Calculated properties

| formula | space group | functional | remark | net magnetic moment μ [μ_B/atom] |
|---|---|---|---|---|
| B4 U1 | No. 127 | BLYP | in its own antiferromagnetic order | 0.00 |